First-principles data

The (010) facet of GeSiO<sub>4</sub> (space group No. 65) (6.1 Å film) was studied in PBEsol, where its ionization energy equals 8.00 eV.
Within r2SCAN, substitutional germanium on the phosphorus site in CaCuP (space group No. 194) (1 in 8) is found to have a lattice constant a of 4.018 Å, a lattice constant c of 8.008 Å, a mean distance from the doped site to its 3 nearest neighbours of 2.373 Å and a change in volume per atom of 1.529 %.
The (010) surface of Fe2SbAsS2 (space group P-1) (5.4 Å film) was studied in PBEsol (remark: doubtful), where its surface energy equals 1.04 J/m2.
Neutral antisite silicon on the germanium sublattice in GeSi<sub>2</sub>N<sub>4</sub> (space group No. 122) (28-atom cell, from the pure elements) was studied in SevenNet-0 (machine-learned potential), where its defect formation energy equals -2.23 eV.